Crystal, Space group, Case, Method, Remark, Result, measured
GeSb₂Te₄ (GST124), I-4m2, -, PBEsol, -, density 6.392 g cm⁻³; average nearest-neighbour interatomic distance 2.966 Å; unit cell dimension a 6.015 Å; lattice parameter c 11.87 Å; mean first-shell distance at the Te site 3.003 Å, "GeSb2Te4 (stable, layered, R-3m): density = 6.467 g/cm³ (calculated from lattice parameters)"
ZrHf₇Si₈, Cmmm, -, PBEsol, -, density 9.548 g cm⁻³; average nearest-neighbour interatomic distance 2.719 Å; unit cell dimension a 9.193 Å; b-axis length 15.30 Å; lattice parameter c 3.870 Å; mean first-shell distance at the Hf site 2.901 Å, -
Zn4SSe2Te, P3m1, -, r²SCAN, -, unit cell dimension a 4.031 Å; lattice parameter c 13.25 Å; density 5.155 g cm⁻³; average nearest-neighbour interatomic distance 2.435 Å; shortest Se–neighbor distance in the first coordination shell 2.457 Å; maximum first-shell Se–neighbour separation r_max 2.465 Å, -
Ga₄PAs₃, Amm2, -, LDA, -, harmonic average of the effective mass of holes over crystal directions 0.096 m₀, -
2H-silicon carbide, P6₃mc, +1% (0001) biaxial strain, EDIP (force field), -, strain energy per atom 3.253 meV atom⁻¹; mean biaxial stress (tension positive) 4.961 GPa, -
Rb₄MgFe₃F₁₂, C222, -, PBE+U, -, maximum spin magnetic moment on a single atom 3.800 μB, -
ScAlBN₃, Cmcm, cell parameters taken from GaAlBN₃, r2SCAN+rVV10, -, electron effective mass 0.63 m₀, -
HfMoO₅, Pmn2₁, +1.2% [010] uniaxial strain, HSE06@PBE, -, calculated band gap 2.41 eV, -
Sn₂Ge₂STe₃, Cm, +2% (010) biaxial strain, PBE, -, maximum first-shell Sn–neighbour separation r_max 3.432 Å; relative change in the (010) interplanar spacing -0.961 %, -
Li8SnO6, R-3, +1% biaxial strain in the (10-10) plane, PBEsol, -, lattice parameter c 15.43 Å; density 3.371 g cm⁻³; average nearest-neighbour interatomic distance 1.930 Å; shortest O–neighbor distance in the first coordination shell 1.878 Å; maximum first-shell O–neighbour separation r_max 2.133 Å; relative change in the (10-10) interplanar spacing -0.615 %, "unstrained Li8SnO6 (R-3): a = 5.46, c = 15.28 Å (X-ray diffraction)"
As2Se3, -, "sheet, +2.4% biaxial strain in its plane", r²SCAN, doubtful: it relaxed to a cell whose proportions differ from the given one's by over 8%; without LO-TO splitting, highest phonon wavenumber at q = 0 (without LO–TO splitting) 291 1/cm, -
SnGeHfZrO₆, R3m, -, PBE, -, electron effective mass 0.52 m₀, -
Ga7P5As2, R3m, -, PBE, -, wavenumber of the lowest-lying optical phonon at the Brillouin zone centre (negative if imaginary) 39.75 1/cm, -
Re₂Cr, P-3m1, -, PET-MAD-S 1.6 (machine-learned potential), -, volume per atom 13.9 Å3/atom, -
Nb3V2N5, I4/mmm, -, PET-OMat-S (machine-learned potential), -, bulk modulus K 280 GPa, -
WRe, Cmmm, -2% (100) biaxial strain, PBEsol, "doubtful: differences from other cells or methods may come from unequal k-meshes, smearings or other settings", wavenumber of the lowest-lying optical phonon at the Brillouin zone centre (negative if imaginary) 112.5 1/cm, -